monoclinic K1 S1 Se1 Y1 in C2/m, No. 12 was studied in TM (remark: doubtful), where its electron effective mass equals 0.69 electron masses. trigonal Bi1 Se3 Si1 in P3̄1m, No. 162 was studied in r²SCAN+D3(BJ), where its electron effective mass equals 0.36 electron masses. Within HSE06+D3(BJ), triclinic ordered InSe₀.₅S₂.₅ in P1, No. 1 is found to have an electron effective mass of 0.40 electron masses. Within vdW-DF-cx, Cs3RbAu2As2 in Pm is found to have an electron effective mass of 0.43 electron masses. tetragonal Ba4 O10 Zr3 in I4/mmm, No. 139 was studied in mTASK, where its electron effective mass equals 0.56 electron masses. trigonal Ge1 Se2 Zn1 in P3m1, No. 156 was studied in r²SCAN+rVV10, where its electron effective mass equals 0.27 electron masses. Within r2SCAN, Zn6TiO8 in Fm-3m is found to have an electron effective mass of 0.27 electron masses. Within mBJ, rhombohedral ordered Cd₀.₆Mg₀.₄S₀.₈Se₀.₂ in R3m, No. 160 is found to have an electron effective mass of 0.29 electron masses. Within PBEsol, orthorhombic Al1 Au1 O2 in Pna2₁, No. 33 is found to have an electron effective mass of 0.98 electron masses. Within LDA, tetragonal ordered ZnGe₀.₅Si₀.₅As₂ in I4̄, No. 82 (remark: doubtful) is found to have an electron effective mass of 0.16 electron masses. Within r2SCAN, tetragonal Cd1 Pb6 Se7 in I4/mmm, No. 139 (remark: doubtful) is found to have an electron effective mass of 0.21 electron masses. orthorhombic Al3 As1 B1 P3 in Pmm2, No. 25 was studied in r2SCAN (remark: doubtful), where its electron effective mass equals 0.32 electron masses. AlGa3TiO8 in Cm was studied in PBEsol (remark: doubtful), where its electron effective mass equals 1.22 electron masses. Within TASK, cubic Ag1 Ca1 Sb1 in F4̄3m, No. 216 is found to have an electron effective mass of 0.39 electron masses. monoclinic Au1 F6 N1 O2 in P2/m, No. 10 was studied in HSE06+D3(BJ) (remark: doubtful), where its electron effective mass equals 2.03 electron masses. Within r2SCAN, tetragonal B1 In3 P4 in P4̄m2, No. 115 (remark: doubtful) is found to have an electron effective mass of 0.27 electron masses. trigonal Ba1 Bi2 S6 in P3̄1m, No. 162 was studied in r2SCAN, where its electron effective mass equals 0.65 electron masses. Within r2SCAN, monoclinic Mg6 S1 Te5 in Pm, No. 6 is found to have an electron effective mass of 0.26 electron masses. Within optB86b-vdW, rhombohedral Li1 Lu2 Nb1 O6 in R3, No. 146 (remark: doubtful) is found to have an electron effective mass of 2.79 electron masses. tetragonal Be1 Ca1 P4 Si1 Sn1 in I4̄, No. 82 was studied in r2SCAN, where its electron effective mass equals 0.33 electron masses. rhombohedral F6 Rh1 Tl1 in R3̄, No. 148 was studied in WC, where its electron effective mass equals 0.90 electron masses. Within MGGAC, monoclinic Be1 S2 Se2 Zn3 in Pm, No. 6 is found to have an electron effective mass of 0.27 electron masses. Within PBEsol, BaCa5HfO8 in Immm is found to have an electron effective mass of 0.68 electron masses. Within PBEsol+U, cubic ordered Zn₂Si₀.₅Ge₀.₅O₄ in F4̄3m, No. 216 is found to have an electron effective mass of 0.27 electron masses. Within PBEsol+D3(BJ), tetragonal Mg1 N2 Sn1 in I4̄2d, No. 122 is found to have an electron effective mass of 0.13 electron masses. Within r2SCAN, monoclinic Br3 Cl3 Cs2 Te1 in Cm, No. 8 (remark: doubtful) is found to have an electron effective mass of 0.56 electron masses. Na2TlPSe4 in I-42m was studied in r²SCAN+SOC, where its electron effective mass equals 1.53 electron masses. orthorhombic ordered Sn₀.₂₅Si₀.₇₅O₂ in Pmmm, No. 47 was studied in r2SCAN, where its electron effective mass equals 0.38 electron masses. Within r²SCAN+D3(BJ)-ATM, rhombohedral Bi1 Br6 Li1 Na2 in R3, No. 146 is found to have an electron effective mass of 1.07 electron masses. Within r2SCAN, tetragonal Ag2 Ga1 Se4 Y1 in I4̄, No. 82 is found to have an electron effective mass of 0.24 electron masses. Within PBEsol+SOC, monoclinic As1 Ba1 H1 in P2₁/m, No. 11 (remark: doubtful: the gap is so narrow that the bands may be inverted) is found to have an electron effective mass of 0.40 electron masses. tetragonal Bi1 O1 P1 Sr4 in I4mm, No. 107 was studied in AM05, where its electron effective mass equals 0.23 electron masses.